Calculated properties

freestanding (101)-oriented HfO₂ thin film 8 cation layers thick, cut from the ferroelectric orthorhombic Pca2_1 phase, polar axis along c, under +1.5% biaxial strain, 1 OH⁻ adsorbed on the positive surface and 1 H⁺ on the negative surface per 37 Å² cell by HSE06 on r2SCAN+rVV10 geometries (remark: not checked against measurements; the bare film is only metastable; sensitive to the arrangement of H) -> change in ionization potential relative to the bare film (from the bulk VBM, averaged over both surfaces) 0.25 eV